Simulation summary

## Ge1 Hf1 O4 in Cmmm, No. 65, under biaxial strain of -1.2% in the (100) plane
hybrid DFT (HSE06) results
computed lowest direct band-gap energy E_dir: 3.474 eV
50th-percentile optical transition energy: 12.13 eV
energy relative to the unstrained structure: 5.735 meV per atom
mean in-plane stress (negative in compression): -7.002 GPa

## ordered YLiSe₀.₇₅S₀.₂₅Te in Pm, No. 6
hybrid DFT (HSE06) results
mean atomic volume: 26 Å³ per atom